First-principles data

CaNi$_2$P$_4$(010) [No. 70] (thickness t = 4.6 Å) was studied in HSE, where its calculated energy band gap equals 0.00 eV.
Within HISS, the (110) surface of HfTiSe4 [Imma] (10.3 Å film) is found to have an ionization potential of 6.31 eV.
Within PET-OMat-S (machine-learned potential), Ca$_3$Pt$_2$In$_3$ [No. 189] (remark: without LO-TO splitting) is found to have a highest optical phonon frequency at Γ of 199 cm^-1.
Within GGA-PBEsol, a neutral O interstitial in Y7Rh3 [P63mc] (40-atom cell, Y-rich) is found to have an E$_{form}$ of -5.32 eV.